gas-phase reaction NbCl → Nb + Cl | a collision-limit estimate on ωB97M-V//PBE0-D3(BJ) (remark: not checked against measurements; spin-orbit coupling is treated only roughly) | log10 of an upper bound on the high-pressure rate constant in s⁻¹ (200 °C) -33.6 | log10 of an upper bound on the high-pressure rate constant in s⁻¹ (300 °C) -25.1 | log10 of an upper bound on the high-pressure rate constant in s⁻¹ (400 °C) -19.2
the gas-phase reaction TaCl5(NMe3) → TaCl5 + NMe3 | a collision-limit estimate on ωB97M-V//PBE0-D3(BJ) (remark: not checked against measurements) | log10 of an upper bound on the high-pressure rate constant in s⁻¹ (200 °C) 7.1 | log10 of an upper bound on the high-pressure rate constant in s⁻¹ (300 °C) 9.1 | log10 of an upper bound on the high-pressure rate constant in s⁻¹ (400 °C) 10.4
the gas-phase reaction AlMe2(nBu) → AlMe2 + nBu | a collision-limit estimate on ωB97M-V//PBE0-D3(BJ) (remark: not checked against measurements) | log10 of an upper bound on the high-pressure rate constant in s⁻¹ (200 °C) -17.5 | log10 of an upper bound on the high-pressure rate constant in s⁻¹ (300 °C) -10.9 | log10 of an upper bound on the high-pressure rate constant in s⁻¹ (400 °C) -6.3
gas-phase reaction SeBr → Se + Br | a collision-limit estimate on ωB97M(2)//PBE0-D3(BJ) (remark: not checked against measurements) | log10 of an upper bound on the high-pressure rate constant in s⁻¹ (200 °C) -9.8 | log10 of an upper bound on the high-pressure rate constant in s⁻¹ (300 °C) -5.5 | log10 of an upper bound on the high-pressure rate constant in s⁻¹ (400 °C) -2.5
gas-phase reaction Ca(acac)2 → Ca(acac) + acac, acac: acetylacetonato | a collision-limit estimate on r²SCAN-D4//PBE0-D3(BJ) (remark: not checked against measurements) | log10 of an upper bound on the high-pressure rate constant in s⁻¹ (200 °C) -35.4 | log10 of an upper bound on the high-pressure rate constant in s⁻¹ (300 °C) -25.6 | log10 of an upper bound on the high-pressure rate constant in s⁻¹ (400 °C) -18.7
gas-phase reaction HfCp2(NMe2)2 → HfCp2(NMe2) + NMe2 | a collision-limit estimate on ωB97M-V//PBE0-D3(BJ) (remark: not checked against measurements) | log10 of an upper bound on the high-pressure rate constant in s⁻¹ (200 °C) -14.1 | log10 of an upper bound on the high-pressure rate constant in s⁻¹ (300 °C) -8.2 | log10 of an upper bound on the high-pressure rate constant in s⁻¹ (400 °C) -4.0
the gas-phase reaction GaH(NMe2)2 → GaH(NMe2) + NMe2 | a collision-limit estimate on PBE0-D3(BJ) (remark: not checked against measurements) | log10 of an upper bound on the high-pressure rate constant in s⁻¹ (200 °C) -13.1 | log10 of an upper bound on the high-pressure rate constant in s⁻¹ (300 °C) -7.4 | log10 of an upper bound on the high-pressure rate constant in s⁻¹ (400 °C) -3.3
gas-phase reaction TiCpF3 → TiCpF2 + F | a collision-limit estimate on PBE0-D3(BJ) (remark: not checked against measurements) | log10 of an upper bound on the high-pressure rate constant in s⁻¹ (200 °C) -36.8 | log10 of an upper bound on the high-pressure rate constant in s⁻¹ (300 °C) -27.1 | log10 of an upper bound on the high-pressure rate constant in s⁻¹ (400 °C) -20.4